Pt2NiCu3 (I41/amd), (001) surface, 5.5 Å film by DFT (r2SCAN) (remark: doubtful) -> total magnetic moment per atom 0.2 μB per atom
(11-20) trigonal MgInVCl6 surface (P312), t_film = 6.3 Å by DFT (r2SCAN) -> total magnetic moment per atom 0.2 μB per atom
(110) tetragonal RuFe2Al3 surface (P4/mmm), t_film = 6.2 Å by DFT (PBEsol) -> total magnetic moment per atom 0.6 μB per atom
Ba2CaRuSe6 (C2/m) by DFT (r2SCAN) -> total magnetic moment per atom 0.0 μB per atom
rutile MoO2 (P42/mnm), (101) surface, 7.8 Å film by DFT (r2SCAN) (remark: doubtful) -> total magnetic moment per atom 0.2 μB per atom
Cu3O2F2 (P21/c), (010) surface, 6.0 Å film by WC -> total magnetic moment per atom 0.2 μB per atom
(010) monoclinic La2CoPtO6 surface (P21/c), t_film = 5.8 Å by hybrid DFT (HSE06) -> total magnetic moment per atom 0.3 μB per atom
(100) tetragonal Ni4Au3 surface (I4/mmm), t_film = 6.9 Å by DFT (r2SCAN) -> total magnetic moment per atom 0.5 μB per atom
IrRh2Co4 (C2/m), (100) surface, 12.7 Å film by DFT (r2SCAN) -> total magnetic moment per atom 1.4 μB per atom
(11-20) rhombohedral IrCo2Pt surface (R-3m), t_film = 13.2 Å by DFT (PBEsol) -> total magnetic moment per atom 1.0 μB per atom
(110) cubic TiMnIrZn surface (F-43m), t_film = 6.3 Å by DFT (LDA) (remark: doubtful) -> total magnetic moment per atom 0.7 μB per atom
trigonal CeAl2Ge2 (P-3m1) by HSE12s -> total magnetic moment per atom 0.3 μB per atom
(110) cubic VMnCoSi surface (F-43m), t_film = 4.0 Å by optPBE-vdW (remark: doubtful) -> total magnetic moment per atom 0.1 μB per atom
(001) orthorhombic CoNi surface (Pnma), t_film = 9.9 Å by HSE03 -> total magnetic moment per atom 1.4 μB per atom
(001) cubic CoSeS surface (P213), t_film = 5.6 Å by DFT (r2SCAN) -> total magnetic moment per atom 0.3 μB per atom
(11-20) rhombohedral Fe2PtNi surface (R-3m), t_film = 3.9 Å by DFT (r2SCAN) -> total magnetic moment per atom 1.9 μB per atom